With AMSET without the carriers' screening of phonons (r²SCAN's bands fitted to HSE06's, with spin-orbit coupling), we obtain for orthorhombic palladium bromide (PdBr2) (Pnnm, #58) (temperature: 600, bands: hse06, carriers: electrons, doping: 19) a S (AMSET, ne = 10¹⁹ cm⁻³, T = 600 K) of -473 uV/K.
With AMSET without the carriers' screening of phonons (r²SCAN's bands fitted to HSE06's, with spin-orbit coupling), we obtain for rhombohedral zirconium bromide (ZrBr2) (R-3m, #166) (temperature: 600, bands: hse06, carriers: electrons, doping: 19) a S (AMSET, ne = 10¹⁹ cm⁻³, T = 600 K) of -499 uV/K, a maximum n-type power factor at 600 K (AMSET) of 57.0 μW/(cm K²), an AMSET-calculated best-axis power factor (PF) at 600 K, maximized over electron concentration of 59.8 μW/(cm K²), an AMSET n-type PF_best/PF_worst at 600 K and the optimal doping for the best axis of 1.1 and a peak n-type ZT at 600 K with an assumed lattice thermal conductivity of 1.77.